First-principles data

transition-state theory with Eckart tunneling on ωB97M-V//ωB97X-D3(BJ) run on gas-phase oxidative addition Rh(acac)(cod) + HI → RhH(acac)(cod)I, acac: acetylacetonate, cod: 1,5-cyclooctadiene (remark: this method missed its lab check on rates; may be far slower at low pressure) finished: log10 of the high-pressure-limit rate constant (cm³ molecule⁻¹ s⁻¹) at 100 °C = -16.6, log10 of the high-pressure-limit rate constant (cm³ molecule⁻¹ s⁻¹) at 200 °C = -16.1, log10 of the high-pressure-limit rate constant (cm³ molecule⁻¹ s⁻¹) at 300 °C = -15.7, log10 of the high-pressure-limit rate constant (cm³ molecule⁻¹ s⁻¹) at 400 °C = -15.4
transition-state theory with Eckart tunneling on ωB97M-V//ωB97X-D3(BJ) run on bimolecular gas-phase exchange WOCl₄ + SiH₂Cl₂ → WH(O)Cl₃ + SiHCl₃ (remark: not checked against measurements) finished: log10 of the high-pressure-limit rate constant (cm³ molecule⁻¹ s⁻¹) at 100 °C = -25.8, log10 of the high-pressure-limit rate constant (cm³ molecule⁻¹ s⁻¹) at 200 °C = -23.6, log10 of the high-pressure-limit rate constant (cm³ molecule⁻¹ s⁻¹) at 300 °C = -22.1, log10 of the high-pressure-limit rate constant (cm³ molecule⁻¹ s⁻¹) at 400 °C = -21.0
transition-state theory with Eckart tunneling on PW6B95-D3(BJ)//ωB97X-D3(BJ) run on formation of SiF₃ and H₂ from SiHF₃ and a free H atom via gas-phase abstraction finished: log10 of the high-pressure-limit rate constant (cm³ molecule⁻¹ s⁻¹) at 100 °C = -13.2, log10 of the high-pressure-limit rate constant (cm³ molecule⁻¹ s⁻¹) at 200 °C = -12.6, log10 of the high-pressure-limit rate constant (cm³ molecule⁻¹ s⁻¹) at 300 °C = -12.2, log10 of the high-pressure-limit rate constant (cm³ molecule⁻¹ s⁻¹) at 400 °C = -11.8
transition-state theory with Eckart tunneling on PBE0-D3(BJ)//ωB97X-D3(BJ) run on the gas-phase abstraction WF6 + SiCl3 → WF5 + SiCl3F (remark: not checked against measurements; strong spin-orbit coupling is left out) finished: log10 of the high-pressure-limit rate constant (cm³ molecule⁻¹ s⁻¹) at 100 °C = -14.6, log10 of the high-pressure-limit rate constant (cm³ molecule⁻¹ s⁻¹) at 200 °C = -14.5, log10 of the high-pressure-limit rate constant (cm³ molecule⁻¹ s⁻¹) at 300 °C = -14.4, log10 of the high-pressure-limit rate constant (cm³ molecule⁻¹ s⁻¹) at 400 °C = -14.4
transition-state theory with Eckart tunneling on r²SCAN-D4//ωB97X-D3(BJ) run on reaction of MoF₆ with N₂H₄ to form Mo(NH₂NH)F₅ and HF in the gas phase (remark: the same calculation in ωB97M-V missed its lab check on rates) finished: log10 of the high-pressure-limit rate constant (cm³ molecule⁻¹ s⁻¹) at 100 °C = -16.7, log10 of the high-pressure-limit rate constant (cm³ molecule⁻¹ s⁻¹) at 200 °C = -16.2, log10 of the high-pressure-limit rate constant (cm³ molecule⁻¹ s⁻¹) at 300 °C = -15.7, log10 of the high-pressure-limit rate constant (cm³ molecule⁻¹ s⁻¹) at 400 °C = -15.4
transition-state theory with Eckart tunneling on ωB97M-V//ωB97X-D3(BJ) run on reaction of Ga(C₂H₅)₃ with N₂H₄ to form Ga(NH₂NH)(C₂H₅)₂ and C₂H₆ in the gas phase (remark: this method missed its lab check on rates) finished: log10 of the high-pressure-limit rate constant (cm³ molecule⁻¹ s⁻¹) at 100 °C = -23.0, log10 of the high-pressure-limit rate constant (cm³ molecule⁻¹ s⁻¹) at 200 °C = -21.3, log10 of the high-pressure-limit rate constant (cm³ molecule⁻¹ s⁻¹) at 300 °C = -20.1, log10 of the high-pressure-limit rate constant (cm³ molecule⁻¹ s⁻¹) at 400 °C = -19.2
transition-state theory with Eckart tunneling on r²SCAN-D4//ωB97X-D3(BJ) run on gas-phase protolysis WH2Cp2 + CH3OH → WH(CH3O)Cp2 + H2 (remark: the same calculation in ωB97M-V missed its lab check on rates) finished: log10 of the high-pressure-limit rate constant (cm³ molecule⁻¹ s⁻¹) at 100 °C = -42.0, log10 of the high-pressure-limit rate constant (cm³ molecule⁻¹ s⁻¹) at 200 °C = -36.2, log10 of the high-pressure-limit rate constant (cm³ molecule⁻¹ s⁻¹) at 300 °C = -32.3, log10 of the high-pressure-limit rate constant (cm³ molecule⁻¹ s⁻¹) at 400 °C = -29.5
transition-state theory with Eckart tunneling on PBE0-D3(BJ)//ωB97X-D3(BJ) run on oxidative addition [Rh(Me-amd)(CO)] + NH₃ → [RhH(Me-amd)(NH₂)(CO)] in the gas phase, Me-amd: N,N'-dimethylacetamidinate (remark: the same calculation in ωB97M-V missed its lab check on rates; may be far slower at low pressure; the pair may be trapped as a complex) finished: log10 of the high-pressure-limit rate constant (cm³ molecule⁻¹ s⁻¹) at 100 °C = -14.3, log10 of the high-pressure-limit rate constant (cm³ molecule⁻¹ s⁻¹) at 200 °C = -14.2, log10 of the high-pressure-limit rate constant (cm³ molecule⁻¹ s⁻¹) at 300 °C = -14.1, log10 of the high-pressure-limit rate constant (cm³ molecule⁻¹ s⁻¹) at 400 °C = -14.0
transition-state theory with Eckart tunneling on ωB97M-V//ωB97X-D3(BJ) run on gas-phase reaction WCl5 + SiH(NH2)3 → WHCl4 + SiCl(NH2)3, second reactant: a molecular model of a hydride on nitride; surface modeled: silicon nitride (remark: not checked against measurements; another of the model's groups binds in the highest saddle, which may lie too low; overstated, as the saddle lies below the reactants; strong spin-orbit coupling is left out) finished: log10 of the high-pressure-limit rate constant (cm³ molecule⁻¹ s⁻¹) at 100 °C = -17.9, log10 of the high-pressure-limit rate constant (cm³ molecule⁻¹ s⁻¹) at 200 °C = -17.6, log10 of the high-pressure-limit rate constant (cm³ molecule⁻¹ s⁻¹) at 300 °C = -17.4, log10 of the high-pressure-limit rate constant (cm³ molecule⁻¹ s⁻¹) at 400 °C = -17.2
transition-state theory with Eckart tunneling on PBE0-D3(BJ)//ωB97X-D3(BJ) run on gas-phase abstraction Ru(cymene)(tmm) + OH → Ru(cyclo[C(C(CH3)2)CHCHC(CH3)CHCH])(tmm) + H2O, cymene: p-cymene, tmm: trimethylenemethane (remark: not checked against measurements; overstated, as the saddle lies below the reactants) finished: log10 of the high-pressure-limit rate constant (cm³ molecule⁻¹ s⁻¹) at 100 °C = -9.3, log10 of the high-pressure-limit rate constant (cm³ molecule⁻¹ s⁻¹) at 200 °C = -9.5, log10 of the high-pressure-limit rate constant (cm³ molecule⁻¹ s⁻¹) at 300 °C = -10.0, log10 of the high-pressure-limit rate constant (cm³ molecule⁻¹ s⁻¹) at 400 °C = -10.3
transition-state theory with Eckart tunneling on ωB97M-V//ωB97X-D3(BJ) run on the gas-phase ligand exchange Cu(iPr-amd) + Al(CH3)3 → Cu(CH3) + Al(iPr-amd)(CH3)2, iPr-amd: N,N'-diisopropylacetamidinate (remark: not checked against measurements; in ωB97M-V at 300 °C it's limited by collisions, so only an upper bound; overstated, as the saddle lies below the reactants) finished: log10 of the high-pressure-limit rate constant (cm³ molecule⁻¹ s⁻¹) at 100 °C = -9.5, log10 of the high-pressure-limit rate constant (cm³ molecule⁻¹ s⁻¹) at 200 °C = -9.5, log10 of the high-pressure-limit rate constant (cm³ molecule⁻¹ s⁻¹) at 300 °C = -9.4, log10 of the high-pressure-limit rate constant (cm³ molecule⁻¹ s⁻¹) at 400 °C = -9.4
transition-state theory with Eckart tunneling on PW6B95-D3(BJ)//ωB97X-D3(BJ) run on gas-phase reaction Hf(CH3O)3Cp + Si(NH2)4 → Hf(CH3O)2(NH2)Cp + Si(NH2)3(OCH3), second reactant: a molecular model of an amino group; surface modeled: silicon nitride (remark: not checked against measurements; another of the model's groups binds in the highest saddle, which may lie too low; overstated, as the saddle lies below the reactants) finished: log10 of the high-pressure-limit rate constant (cm³ molecule⁻¹ s⁻¹) at 100 °C = -15.8, log10 of the high-pressure-limit rate constant (cm³ molecule⁻¹ s⁻¹) at 200 °C = -16.1, log10 of the high-pressure-limit rate constant (cm³ molecule⁻¹ s⁻¹) at 300 °C = -16.2, log10 of the high-pressure-limit rate constant (cm³ molecule⁻¹ s⁻¹) at 400 °C = -16.2
transition-state theory with Eckart tunneling on PW6B95-D3(BJ)//ωB97X-D3(BJ) (ωB97X-V for some structures) run on bimolecular gas-phase exchange MoF₆ + TiCl₄ → MoClF₅ + TiCl₃F (remark: not checked against measurements) finished: log10 of the high-pressure-limit rate constant (cm³ molecule⁻¹ s⁻¹) at 100 °C = -20.3, log10 of the high-pressure-limit rate constant (cm³ molecule⁻¹ s⁻¹) at 200 °C = -19.1, log10 of the high-pressure-limit rate constant (cm³ molecule⁻¹ s⁻¹) at 300 °C = -18.3, log10 of the high-pressure-limit rate constant (cm³ molecule⁻¹ s⁻¹) at 400 °C = -17.7
transition-state theory with Eckart tunneling on PW6B95-D3(BJ)//ωB97X-D3(BJ) run on gas-phase reaction MoOF4 + SiH(NH2)3 → MoH(OSi(NH2)3)F4, second reactant: a molecular model of a hydride on nitride; surface modeled: silicon nitride (remark: not checked against measurements; another of the model's groups binds in the highest saddle, which may lie too low) finished: log10 of the high-pressure-limit rate constant (cm³ molecule⁻¹ s⁻¹) at 100 °C = -23.2, log10 of the high-pressure-limit rate constant (cm³ molecule⁻¹ s⁻¹) at 200 °C = -21.7, log10 of the high-pressure-limit rate constant (cm³ molecule⁻¹ s⁻¹) at 300 °C = -20.7, log10 of the high-pressure-limit rate constant (cm³ molecule⁻¹ s⁻¹) at 400 °C = -20.0
transition-state theory with Eckart tunneling on PW6B95-D3(BJ)//ωB97X-D3(BJ) run on gas-phase reaction between InCl₃ and SiH₃ yielding InCl₂ and SiH₃Cl by abstraction (remark: overstated, as the saddle lies below the reactants) finished: log10 of the high-pressure-limit rate constant (cm³ molecule⁻¹ s⁻¹) at 100 °C = -9.4, log10 of the high-pressure-limit rate constant (cm³ molecule⁻¹ s⁻¹) at 200 °C = -9.6, log10 of the high-pressure-limit rate constant (cm³ molecule⁻¹ s⁻¹) at 300 °C = -10.0, log10 of the high-pressure-limit rate constant (cm³ molecule⁻¹ s⁻¹) at 400 °C = -10.4
transition-state theory with Eckart tunneling on r²SCAN-D4//ωB97X-D3(BJ) run on gas-phase ligand exchange Mo(CH2CHCH2)Cp(CO)2 + Al(CH3)3 → Mo(CH2CHCH2)(CH3)(CO)2 + Al(CH3)2Cp (remark: not checked against measurements) finished: log10 of the high-pressure-limit rate constant (cm³ molecule⁻¹ s⁻¹) at 100 °C = -36.1, log10 of the high-pressure-limit rate constant (cm³ molecule⁻¹ s⁻¹) at 200 °C = -31.7, log10 of the high-pressure-limit rate constant (cm³ molecule⁻¹ s⁻¹) at 300 °C = -28.8, log10 of the high-pressure-limit rate constant (cm³ molecule⁻¹ s⁻¹) at 400 °C = -26.7